When a dilute Ba solute in mitrofanovite Pt3Te4 [R-3m, rhombohedral] is calculated with r2SCAN+rVV10 (remark: it replaces Te; with a chemical potential of -0.65 eV for the replaced atom), the heat of solution from its element is -2.12 eV.
We ran HSE06 on the (001) surface plane of tetragonal Ga2GeMgN4 [I-42m, tetragonal] (half a plane of Ga termination above 2 N, from the bulk band edges) and found that its electron affinity is 1.92 eV.
When the (100) surface plane of cubic Br2Hg3Te2 [I213, cubic] (half a plane of Br termination above half a plane of Hg, half a plane of Br and Hg) is calculated with r2SCAN+rVV10, the filled surface states above valence top is 0.59 eV and the tensile surface stress averaged over directions is -0.1 N/m.
We ran r2SCAN+rVV10 with HSE06 band edges on phosphorus on the sulfur site in rhombohedral DyKS2 [R-3m, rhombohedral] and found that its unpaired electrons (charge +3) is 0.00, its unpaired electrons (charge +2) is 1, its unpaired electrons (charge 0) is 1 and its unpaired electrons (charge -1) is 0.00.